## ordered Cd0.2Zn0.8S [I-4, tetragonal]
the study of doping limits (r2SCAN+rVV10, against HSE06's band edges) results
EF − EV at the p-type doping limit: -0.28 eV
EC − EF at the n-type doping limit: 0.07 eV

## silver zinc tin telluride Ag2ZnSnTe4 [I-4, tetragonal]
the study of doping limits (r2SCAN+rVV10, against HSE06's band edges) results
EF − EV at the p-type doping limit: -0.04 eV
EC − EF at the n-type doping limit: 0.28 eV

## calcium molybdenum oxide Ca3MoO6 [P2_1/c, monoclinic]
the study of doping limits (r2SCAN, against HSE06's band edges) results
EF − EV at the p-type doping limit: 1.93 eV
EC − EF at the n-type doping limit: -0.25 eV

## In2SnTe [I-42d]
the study of doping limits (r2SCAN+rVV10, against HSE06's band edges) results
EF − EV at the p-type doping limit: 0.08 eV
EC − EF at the n-type doping limit: -0.421 eV

## ScIn3S6 [I41/amd]
the study of doping limits (r2SCAN+rVV10, against HSE06's band edges) results
EF − EV at the p-type doping limit: 0.94 eV
EC − EF at the n-type doping limit: -0.32 eV
higher of the two doping limits, each measured into the gap from its band edge: 0.94 eV

## indium gallium tin oxide InGaSnO5 [Pnma, orthorhombic]
the study of doping limits (r2SCAN, against HSE06's band edges) results
EF − EV at the p-type doping limit: 2.57 eV
EC − EF at the n-type doping limit: -0.48 eV

## BaTe2O6 [Cmcm]
the study of doping limits (r2SCAN, against HSE06's band edges) results
EF − EV at the p-type doping limit: 1.01 eV

## AlGa2AsTe3 [P222_1, orthorhombic]
the study of doping limits (r2SCAN, against HSE06's band edges) results
EF − EV at the p-type doping limit: -0.19 eV
EC − EF at the n-type doping limit: 0.35 eV

## ordered Mg0.5Cd0.5Se [Pna2_1, orthorhombic]
the study of doping limits (r2SCAN+rVV10, against HSE06's band edges) results
EF − EV at the p-type doping limit: 0.11 eV
EC − EF at the n-type doping limit: -0.38 eV
higher of the two doping limits, each measured into the gap from its band edge: 0.11 eV

## ZnCu2GeSe2S2 [C2, monoclinic]
the study of doping limits (r2SCAN, against HSE06's band edges) results
EF − EV at the p-type doping limit: 0.19 eV
EC − EF at the n-type doping limit: 0.69 eV
higher of the two doping limits, each measured into the gap from its band edge: 0.69 eV

## ordered Hf0.5Zr0.5O2 [P2_12_12, orthorhombic]
the study of doping limits (r2SCAN, against HSE06's band edges) results
EF − EV at the p-type doping limit: 1.24 eV

## CuAu-I Ga0.5Al0.5As
the study of doping limits (r2SCAN, against HSE06's band edges) results
EF − EV at the p-type doping limit: -0.49 eV
EC − EF at the n-type doping limit: -0.28 eV

## rutile GeO2 [P42/mnm]
the study of doping limits (r2SCAN, against HSE06's band edges) results
EF − EV at the p-type doping limit: 0.51 eV

## TmSbO4 [P-1]
the study of doping limits (r2SCAN, against HSE06's band edges) results
EF − EV at the p-type doping limit: 1.69 eV

## indium monophosphide (InP)
the study of doping limits (r2SCAN+rVV10, against HSE06's band edges) results
EF − EV at the p-type doping limit: -0.44 eV
EC − EF at the n-type doping limit: -0.85 eV
lower of the n-type and p-type doping limits: -0.85 eV

## cesium silver tin telluride Cs2Ag2SnTe4 [C222, orthorhombic]
the study of doping limits (r2SCAN+rVV10, against HSE06's band edges) results
EF − EV at the p-type doping limit: 0.43 eV

## ordered In1.5Al0.5O3 [Ia-3, cubic]
the study of doping limits (r2SCAN, against HSE06's band edges) results
EF − EV at the p-type doping limit: 0.85 eV
EC − EF at the n-type doping limit: -0.94 eV

## Al5Sb3Te3 [Cm, monoclinic]
the study of doping limits (r2SCAN, against HSE06's band edges) results
EF − EV at the p-type doping limit: 0.73 eV
EC − EF at the n-type doping limit: 0.30 eV

## barium lanthanum gold sulfide BaLaAuS3 [Pnma, orthorhombic]
the study of doping limits (r2SCAN, against HSE06's band edges) results
EF − EV at the p-type doping limit: 1.08 eV
EC − EF at the n-type doping limit: 0.826 eV

## LiGe3P3 [Pbam]
the study of doping limits (r2SCAN, against HSE06's band edges) results
EF − EV at the p-type doping limit: 0.31 eV
EC − EF at the n-type doping limit: 0.45 eV

## ZrGe2O6 [P4_2/mnm, tetragonal]
the study of doping limits (r2SCAN, against HSE06's band edges) results
EF − EV at the p-type doping limit: 1.05 eV
EC − EF at the n-type doping limit: 0.65 eV

## Cd2BiSbO6 [P2_1, monoclinic]
the study of doping limits (r2SCAN, against HSE06's band edges) results
EF − EV at the p-type doping limit: 1.45 eV
EC − EF at the n-type doping limit: 0.62 eV

## magnesium cadmium telluride MgCd2Te3 [Cc, monoclinic]
the study of doping limits (r2SCAN+rVV10, against HSE06's band edges) results
EF − EV at the p-type doping limit: 0.07 eV
EC − EF at the n-type doping limit: 0.00 eV
lower of the n-type and p-type doping limits: 0.00 eV

## zinc telluride (ZnTe)
the study of doping limits (r2SCAN, against HSE06's band edges) results
EF − EV at the p-type doping limit: -0.57 eV
EC − EF at the n-type doping limit: 0.37 eV
higher of the two doping limits, each measured into the gap from its band edge: 0.37 eV

## wurtsalt ZrZnN2
the study of doping limits (r2SCAN+rVV10, against HSE06's band edges) results
EF − EV at the p-type doping limit: 1.12 eV
EC − EF at the n-type doping limit: 1.03 eV

## chalcopyrite magnesium silicon diphosphide
the study of doping limits (r2SCAN, against HSE06's band edges) results
EF − EV at the p-type doping limit: 0.29 eV
EC − EF at the n-type doping limit: -0.44 eV

## AlZnPS [Pca2_1, orthorhombic]
the study of doping limits (r2SCAN, against HSE06's band edges) results
EF − EV at the p-type doping limit: 0.88 eV
EC − EF at the n-type doping limit: 0.979 eV

## orthorhombic strontium tin oxide [Pnma, orthorhombic]
the study of doping limits (r2SCAN, against HSE06's band edges) results
EF − EV at the p-type doping limit: 0.93 eV
EC − EF at the n-type doping limit: -0.94 eV

## ordered As2Te1.5Se1.5 [Cm, monoclinic]
the study of doping limits (r2SCAN+rVV10, against HSE06's band edges) results
EF − EV at the p-type doping limit: -0.03 eV

## copper magnesium indium telluride CuMgInTe3 [C222_1, orthorhombic]
the study of doping limits (r2SCAN+rVV10, against HSE06's band edges) results
EF − EV at the p-type doping limit: 0.33 eV
EC − EF at the n-type doping limit: 0.48 eV

## Ca3GeBr2 [C2/m, monoclinic]
the study of doping limits (r2SCAN, against HSE06's band edges) results
EF − EV at the p-type doping limit: -0.12 eV

## Li2SrI4 [Cmmm]
the study of doping limits (r2SCAN+rVV10, against HSE06's band edges) results
EF − EV at the p-type doping limit: 0.98 eV